Within r2SCAN meta-GGA, La4O4Se2S in Amm2 (at a temperature of 600 K) is found to have a median speed (heat carriers along the best direction) of 1.7 km/s and a median lifetime (heat carriers along the best direction) of 2.6 ps.
Within r²SCAN+rVV10, WMoTe4 in P-6m2 (at 600 K) is found to have a median speed (heat carriers along the best direction) of 1.8 km/s and a median lifetime (heat carriers along the best direction) of 20 ps.
TiP2S6 in Fdd2 (at 300 K) was studied in r2SCAN meta-GGA, where its median speed (heat carriers along the best direction) equals 2.3 km/s and its median lifetime (heat carriers along the best direction) equals 16 ps.
NaGaCr2O8 in C2/m (at a temperature of 300 K) was studied in r2SCAN meta-GGA, where its median speed (heat carriers along the worst direction) equals 1.4 km/s and its median lifetime (heat carriers along the worst direction) equals 2.8 ps.
Within r2SCAN meta-GGA, Ga2Al2GeO8 in C2/m (at 600 K) is found to have a median speed (heat carriers along the best direction) of 3.3 km/s and a median lifetime (heat carriers along the best direction) of 2.7 ps.
AgNiFeF6 in P-31c (at a temperature of 300 K) was studied in r²SCAN+U, where its median speed (heat carriers along the worst direction) equals 1.2 km/s and its median lifetime (heat carriers along the worst direction) equals 4.4 ps.
RbZnBP2O8 in P-1 (at a temperature of 600 K) was studied in r2SCAN meta-GGA, where its median speed (heat carriers along the best direction) equals 1.6 km/s and its median lifetime (heat carriers along the best direction) equals 0.42 ps.
ZnIn2TeS3 in P2/m (at 600 K) was studied in r²SCAN+rVV10, where its median speed (heat carriers along the worst direction) equals 1.3 km/s and its median lifetime (heat carriers along the worst direction) equals 39 ps.